Simulation summary

Q: What does r2SCAN give for a cubic perovskite CsF₃Hg(100) slab (HgF₂ termination above CsF, from the bulk band edges)?
A: The electron affinity χ is 4.90 eV.